{"compound": "c-[CCHCHCHCH]* + O* → c-[CCCHCHCH]* + OH* on Rh(211)", "method": "optB88-vdW//rev-vdW-DF2", "remark": "the same calculation in rev-vdW-DF2 missed its lab check", "transition-state energy relative to the separately adsorbed reactants [eV]": 1.57}
{"compound": "bimolecular step Ti(CH3CH(CH2)CH3)Br3_ads + H_ads → TiBr3_ads + CH3CH(CH3)CH3_ads on the Al-terminated Al3Ti(110) slab", "method": "optB88-vdW//rev-vdW-DF2", "remark": "the same calculation in rev-vdW-DF2 missed its lab check", "transition-state energy relative to the separately adsorbed reactants [eV]": 0.81}
{"compound": "c-[C(CH2CH3)(O)CCCHCH]* + O* → c-[C(CH2CH3)(O)CCCCH]* + OH* on Ru(10-15)", "method": "rev-vdW-DF2", "remark": "this method missed its lab check", "transition-state energy relative to the separately adsorbed reactants [eV]": 1.81}
{"compound": "surface reaction CH3OH* + O* ⟶ CH3O* + OH* on the Mo(110) slab", "method": "rev-vdW-DF2", "remark": "this method missed its lab check; a lower minimum lies just before the saddle", "transition-state energy relative to the separately adsorbed reactants [eV]": 0.17}
{"compound": "the reaction MoH2Cp2* + H* → MoHCp2* + H2* on Si-terminated tetragonal MoSi2(112)", "method": "optB88-vdW//rev-vdW-DF2", "remark": "the same calculation in rev-vdW-DF2 missed its lab check", "transition-state energy relative to the separately adsorbed reactants [eV]": 0.96}
{"compound": "reaction Ru(acac)* + H* → Ru* + Hacac* on Ru/Si-terminated CsCl-type RuSi(110)", "system": "Hacac: acetylacetone (enol), acac: acetylacetonate", "method": "r2SCAN+rVV10//rev-vdW-DF2", "remark": "the same calculation in rev-vdW-DF2 missed its lab check; only an estimate, as no saddle converged", "transition-state energy relative to the separately adsorbed reactants [eV]": 1.54}
{"compound": "the reaction CH2CHCHCHCHCHCC* + O* → CHCHCHCHCHCHCC* + OH* on Cu(111)", "method": "optB88-vdW//rev-vdW-DF2", "remark": "the same calculation in rev-vdW-DF2 missed its lab check", "transition-state energy relative to the separately adsorbed reactants [eV]": 1.09}
{"compound": "reaction Ir(EtCp)(cod)* + O* → Ir(cod)* + cyclo[C(CH2CH3)(O)CHCHCHCH]* on Ir(111)", "system": "cod: 1,5-cyclooctadiene", "method": "optB88-vdW//rev-vdW-DF2", "remark": "the same calculation in rev-vdW-DF2 missed its lab check; DFT didn't follow the whole path", "transition-state energy relative to the separately adsorbed reactants [eV]": 0.58}
{"compound": "surface reaction TaF5* + Al* → TaF4* + AlF* on the Al-terminated Al3Ta(110) surface", "method": "rev-vdW-DF2", "remark": "this method missed its lab check", "transition-state energy relative to the separately adsorbed reactants [eV]": 0.65}
{"compound": "the reaction Al(CH3)2Cl* + RhCl(PF3)2* → Al(CH3)2Cl2* + Rh(PF3)2* on Al/Rh-terminated RhAl(110)", "method": "optB88-vdW//rev-vdW-DF2", "remark": "the same calculation in rev-vdW-DF2 missed its lab check; only an estimate, as no saddle converged; further bonds break past the saddle", "transition-state energy relative to the separately adsorbed reactants [eV]": 1.30}
{"compound": "surface reaction WOF4* + Al* ⟶ WOF3* + AlF* on the W(110) slab", "method": "optB88-vdW//rev-vdW-DF2", "remark": "the same calculation in rev-vdW-DF2 missed its lab check; the path may rise further; only an estimate, as no saddle converged", "transition-state energy relative to the separately adsorbed reactants [eV]": 0.01}
{"compound": "surface reaction CHCHC(CHC)CHCH* + O* ⟶ CHCHC(CHC)CHC* + OH* on the Ni(111) slab", "method": "r2SCAN+rVV10//rev-vdW-DF2", "remark": "the same calculation in rev-vdW-DF2 missed its lab check", "transition-state energy relative to the separately adsorbed reactants [eV]": 1.25}